When Hf2Si [No. 140] is calculated with optB88-vdW//rev-vdW-DF2, the ΔfH at T = 298 K within the harmonic approximation is -0.672 eV per atom.
When the aqueous conversion of [Ge(C2H4NO2)(OH)3(H2O)] (distorted octahedral, singlet, ligand bound by 1 amine N and 1 carboxyl O) to [Ge(C2H5NO2)(OH)4] (trigonal bipyramidal, singlet, ligand bound by 1 carboxyl O, protonated at amine N) (balanced by liquid water; ligand, in any protonation state: glycinate) is calculated with LC-ωPBE-D3(BJ)/SMD//B3LYP-D4 with no outer waters (remark: not checked against measurements), the ΔG⦵ at 25 °C is 3.9 kJ mol⁻¹.
When adsorbed CH3Cl on Sc–Si-terminated ScSi(010) (lattice constants ordered c < a < b) is calculated with rev-vdW-DF2 (remark: the program warned about an electronic state), the shortest Cl–Sc bond length between adsorbate and surface is 2.68 Å, the longest intra-adsorbate C-H bond length is 1.10 Å and the length of the C–Cl bond in the adsorbed state is 1.82 Å.
We ran r2SCAN on a Ga atom (bonded to 4 O; 3.84 Å from the defect) at an O vacancy holding two H (charge +2; as one H on metal and a hydroxyl; the missing O was bonded to 2 In and 2 Ga; nearest metals Ga at 1.8 Å, Ga at 2.2 Å, In at 2.4 Å, In at 2.5 Å and Zn at 3.5 Å) in non-crystalline In–Ga–Zn oxide with [In]:[Ga]:[Zn] = 4:2:3 (remark: such values missed their lab check; a learned potential made the glass) and found that its ⁷¹Ga NMR quadrupolar coupling parameter C_Q is -10.2 MHz and its electric field gradient asymmetry parameter is 0.19.